Q: What does r2SCAN+D3(BJ) give for CH<sub>3</sub>N<sub>3</sub>O<sub>2</sub>S (P-1) (at a pressure of 1 GPa)?
A: The calculated minimum direct energy gap is 4.570 eV.

Task: estimate the revPBE0 result for Ca<sub>2</sub>HfO<sub>4</sub> (I4/mmm) (at a pressure of 15 GPa).
Answer: calculated minimum direct energy gap 6.253 eV

Q: What does rVV10 give for C<sub>14</sub>H<sub>4</sub>Te<sub>12</sub> (P-1)?
A: The calculated minimum direct energy gap is 0.410 eV.

Q: What does r2SCAN0 give for C<sub>2</sub>As<sub>2</sub>F<sub>12</sub>N<sub>2</sub>Te<sub>4</sub> (P2<sub>1</sub>/c) (at a pressure of 1 GPa)?
A: The calculated minimum direct energy gap is 2.940 eV.

Q: What does LDA give for HgP<sub>2</sub> (P6<sub>3</sub>/mmc) (ε<sub>biax</sub> = +3% in the (0001) plane) (remark: doubtful: the gap is so narrow that the bands may be crossed or inverted)?
A: The calculated minimum direct energy gap is 0.653 eV.

Task: estimate the rVV10 result for C7H5NS5 (P-1) (-1.5% uniaxial strain along [100]).
Answer: calculated minimum direct energy gap 1.104 eV

Q: What does QSGW give for LiAuCl<sub>2</sub> (R-3m)?
A: The calculated minimum direct energy gap is 6.795 eV.

Q: What does HSE06 give for In5GaAlN7 (R3m)?
A: The calculated minimum direct energy gap is 1.661 eV.

Task: estimate the mTASK result for C9H5F3MoO3 (P1) (at 8 GPa).
Answer: calculated minimum direct energy gap 3.950 eV

Q: What does DD-r2SCANH give for CClN (Pmmn) (at 1.5 GPa)?
A: The calculated minimum direct energy gap is 9.626 eV.

Task: estimate the HSE06 result for ordered Ga<sub>0.5</sub>Sc<sub>0.5</sub>B<sub>3</sub>N<sub>4</sub> (Pmm2) (at a pressure of 1 GPa).
Answer: calculated minimum direct energy gap 0.949 eV

Q: What does GW (G₀W₀@PBE) give for Cs<sub>3</sub>Cl<sub>2</sub>Br (P-6m2)?
A: The calculated minimum direct energy gap is 6.899 eV.